Computed values

| formula | symmetry | system | functional | remark | result | experimental value |
|---|---|---|---|---|---|---|
| orthorhombic AgAuCl3Cs | Ama2 | +2.4% (001) biaxial strain | MACE-MPA-0 (machine-learned potential) | - | volume 37 Å³ per atom | - |
| orthorhombic Ag2AuIn2 | Aea2 | - | DFT (LDA) | - | density of states within about 0.2 eV of the Fermi level 0.373 states/eV per atom | - |
| zinc-blende GaAs | F-43m | -1.5% uniaxial strain along [111] | PBE+D3(BJ) | - | calculated smallest direct gap 0.356 eV | unstrained GaAs (F-43m): band gap = 1.42 eV (300 K, bulk) |
| trigonal CNTaV | P31m | - | PET-OMAD-S (machine-learned potential) | - | elastic constant C44 159.5 GPa; Poisson's ratio (Hill average) 0.242; longitudinal speed of sound in a polycrystal 6.998 km/s; transverse speed of sound in a polycrystal 4.081 km/s; elastic Debye temperature 628.8 K | - |
| ZrPtS2Se2 | - | sheet, +1.5% biaxial strain in its plane | DFT (r2SCAN) | without LO-TO splitting | highest zone-center phonon 362 cm⁻¹ | - |
| tetragonal HfO6Pb2Zr | P4mm | at the lattice parameters of Pb2ZrTiO6 | DFT (PBE) | - | mean distance to the nearest neighbour 2.112 Å; mean distance from the Hf site to its first shell of neighbours 1.963 Å | - |
| cubic HfOS (hafnium oxysulfide) | P213 | - | HSE06@PBE | - | calculated band gap 4.1 eV | - |
| Fe3CoPt4 | C2/m | +0.5% uniaxial strain along [001] | EAM (force field) | - | energy relative to the unstrained cell 0.164 meV/atom; uniaxial stress, positive in tension 0.807 GPa | - |
| ordered W0.5Mo0.5Te2 | - | freestanding sheet, in-plane ε_xx = ε_yy = +0.75% | DFT (PBEsol) | - | mean distance to the nearest neighbour 2.724 Å; height between the outermost atoms 4.114 Å; shortest distance from Mo to its first shell of neighbours 2.683 Å; longest distance from Mo to its first shell of neighbours 2.852 Å | - |
| trigonal ordered Ge0.75Sn0.25 | P-3m1 | - | DFT (r2SCAN) | - | calculated band gap 0.0 eV | - |
| trigonal ordered Mg0.25Zn0.75Se | P3m1 | at the lattice parameters of MgZn3S4 | hybrid DFT (HSE06) | - | calculated smallest direct gap 3.321 eV | - |
| rhombohedral bismuth(III) iodide | - | - | PBE+D3(BJ) | without LO-TO splitting | highest zone-center phonon 137 cm⁻¹ | - |
| rhombohedral HfO6SiZn2 | R3 | - | SevenNet-0 (machine-learned potential) | - | formation energy -2.4 eV per atom | - |
| rhombohedral Al2N7Sc4Y | R3m | at p = 8 GPa | PET-OMAD-S (machine-learned potential) | - | volume 10 Å³ per atom | - |
| hexagonal Co12P7Ta2 | P-6 | - | DFT (PBEsol) | - | volume 11 Å³ per atom | - |
| trigonal Al2InSb3 | P3m1 | - | DFT (LDA) | - | lowest optical phonon at the zone centre (negative if imaginary) 36.62 cm⁻¹ | - |
| trigonal H3ISr2 | P-3m1 | - | DFT (LDA) | - | hole mass (harmonic mean over directions) 0.265 m_e | - |
| tetragonal GaIn2N4Sc | P-42m | - | DFT (PBEsol) | - | static dielectric constant 12 | - |
| monoclinic ordered SnS0.5Se1.5 | C2 | - | LAK | doubtful: it includes the strain energy of another functional's geometry | formation energy -0.4 eV per atom | - |
| cubic C4SiTa3 | P-43m | - | PET-OMat-S (machine-learned potential) | - | lowest optical phonon at the zone centre (negative if imaginary) 116.1 cm⁻¹ | - |
| rhombohedral C3Nb3Ta | R3m | - | MACE-MPA-0 (machine-learned potential) | - | lowest optical phonon at the zone centre (negative if imaginary) 68.89 cm⁻¹ | - |
| trigonal C3Ge2Pb5 | P3m1 | at p = 0.5 GPa | DFT (LDA) | - | density of states within about 0.2 eV of the Fermi level 0.218 states/eV per atom | - |
| WMoN2 | P-3m1 | +2.4% biaxial strain in the (10-10) plane | LAK | - | density of states within about 0.2 eV of the Fermi level 0.473 states/eV per atom; mean Fermi velocity 6.984 10⁵ m/s | - |
| trigonal Al3N2Sb | P3m1 | - | DFT (PBEsol) | doubtful: the cell is unstable against strain in DFT | elastic constant C11 232.7 GPa; elastic constant C12 99.64 GPa; elastic constant C13 34.61 GPa; elastic constant C33 97.08 GPa; elastic constant C44 -50.11 GPa | - |